DFT results

compound	case	theory	remark	result
clean (0001) surface of ruthenium	reaction [C6H6N]* + Si(OH)(OtBu)3 → OH* + [C6H6N]Si(OtBu)3* (Si(OH)(OtBu)3 = tris(tert-butoxy)(hydroxy)silane) at a full inhibitor layer of aniline (bound by aniline → C6H6N* + ½ H2; 1.9 per nm²), 1.57 nm² supercell	r²SCAN+rVV10	not checked against measurements; an unconfirmed saddle	transition-state energy relative to the separated reactants -0.16 eV; surface reaction barrier starting from the adsorbed state 1.42 eV
clean (111) surface of copper	reaction Ta(NtBu)(NMe2)3 → C10H26N4Ta* + H* (by C-H scission; Ta(NtBu)(NMe2)3 = (tert-butylimido)tris(dimethylamido)tantalum) at a full inhibitor layer of butanethiol (bound by BuSH → C4H9S* + ½ H2; 6.1 per nm²), 1.48 nm² supercell	rev-vdW-DF2//r²SCAN+rVV10	not checked against measurements; a surface atom is drawn up, over an unknown barrier; from a constrained structure, not a true saddle	transition-state energy relative to the separated reactants 3.52 eV; surface reaction barrier starting from the adsorbed state 4.04 eV; change in transition-state energy due to the inhibitor (inhibited − uninhibited, most favorable site on each) 3.96 eV
clean (110) surface of molybdenum	reaction C8H18O3P* + H2 → OctPO3H2 + H* at a full inhibitor layer of octylphosphonic acid (bound by OctPO3H2 → PC8H18O3* + ½ H2; 5.9 per nm²), 1.54 nm² supercell	rev-vdW-DF2//r²SCAN+rVV10	r2SCAN+rVV10 missed its lab check on layers' densities and losses	transition-state energy relative to the separated reactants 1.16 eV; ΔEr for forming the adsorbed products from the non-interacting reactants 1.15 eV; net reaction energy with reactants and products at infinite separation and the surface annealed 1.00 eV
a-Al2O3 with a surface OH coverage of 7.2 per nm²	reaction O-H* + MoO2Cl2 → O-MoO2Cl* + HCl at a full inhibitor layer of octylphosphonic acid (bound by OctPO3H2 → OctPO3H2*; 4.5 per nm²), less one molecule per cell,, 1.11 nm² supercell	HSE06-D3(BJ)//r²SCAN+rVV10	not checked against measurements; from a constrained structure, not a true saddle; one patch of a glass that a learned potential made; the reference layer relaxed to a lower form; the slab has a lower form; the top may be a constrained point on the way into the layer	transition-state energy relative to the separated reactants 0.22 eV
bare TiN(100)	reaction [CH3O]* + Mo(cht)(CO)3 → [CH3O]Mo(cht)(CO)2* + CO (Mo(cht)(CO)3 = tricarbonyl(cycloheptatriene)molybdenum) at a full inhibitor layer of trimethoxy(propyl)silane (bound by Si(nPr)(OMe)3 → SiC5H13O2* + CH3O*; 1.7 per nm²), less one molecule per cell,, 1.78 nm² cell	r²SCAN+rVV10	not checked against measurements; a spectator ligand has slipped on or left its metal; an unconfirmed saddle	transition-state energy relative to the separated reactants -0.71 eV; surface reaction barrier starting from the adsorbed state 1.30 eV
wurtzite CoO(0001) with 5.7 bridging OH per nm² (a model of cobalt's native oxide)	reaction O-H* + MoO2Cl2 → O-MoO2Cl* + HCl at a full inhibitor layer of butylphosphonic acid (bound by BuPO3H2 → PC4H10O3* + H*; 2.8 per nm²), less one molecule per cell,, 1.40 nm² cell	HSE06-D3(BJ)//r²SCAN+rVV10	not checked against measurements	transition-state energy relative to the separated reactants -1.45 eV; surface reaction barrier starting from the adsorbed state 0.69 eV; change in transition-state energy due to the inhibitor (inhibited − uninhibited, most favorable site on each) 0.08 eV; ΔEr for forming the adsorbed products from the non-interacting reactants -1.62 eV; energy of the separated products relative to the separated reactants -1.23 eV
unpassivated a-HfO2 slab without adsorbates	reaction [C6H5N]H* + Ru(EtCp)2 → [C6H5N]Ru(EtCp)* + EtCpH (Ru(EtCp)2 = bis(ethylcyclopentadienyl)ruthenium) at a full inhibitor layer of aniline (bound by aniline → C6H6N* + H*; 1.7 per nm²), 1.19 nm² supercell	ωB97M-V//r²SCAN+rVV10	not checked against measurements; one patch of a glass that a learned potential made	transition-state energy relative to the separated reactants 2.76 eV; ΔEr for forming the adsorbed products from the non-interacting reactants 1.68 eV; energy of the separated products relative to the separated reactants 2.30 eV
a-SiO2 with a surface OH coverage of 4.1 per nm²	reaction O-H* + MoCl5 → O-MoCl4* + HCl at a full inhibitor layer of (dimethylamino)dimethyl(3,3,3-trifluoropropyl)silane (bound by SiMe2(C2H4CF3)(NMe2) + H* → SiC5H10F3* + C2H7N; 2.1 per nm²), less one molecule per cell,, 1.45 nm² supercell	HSE06-D3(BJ)//r²SCAN+rVV10	not checked against measurements; one patch of a glass that a learned potential made; the slab has a lower form	transition-state energy relative to the separated reactants -0.09 eV; surface reaction barrier starting from the adsorbed state 0.87 eV; change in transition-state energy due to the inhibitor (inhibited − uninhibited, most favorable site on each) 0.41 eV; ΔEr for forming the adsorbed products from the non-interacting reactants -0.55 eV; energy of the separated products relative to the separated reactants -0.58 eV